crystal, symmetry, system, functional, remark, result
In8S11Br, -, sheet, GGA-PBEsol, -, unit-cell edge length a 7.866 Å; cell length b 12.87 Å; vertical distance between the top and bottom atoms 7.417 Å
YMn7O12, "Im-3, cubic", -, GGA-PBEsol, not the ground state, unit-cell edge length a 7.319 Å